Calculated properties

## GaTiB (P$\bar{6}$m2), biaxial ε$_∥$ = -0.5%, (0001) plane
MACE-MPA-0 (machine-learned potential) results
strain energy: 0.986 meV atom⁻¹
average in-plane stress (tensile positive): -2.597 GPa

## Al$_3$PtWTi (Amm2), under uniaxial strain of -3% in the [010] direction
DFT-r2SCAN results
d$_{max}$ from W to its first coordination shell: 3.042 angstrom
avg. transverse strain ε$_T$: 1.196 %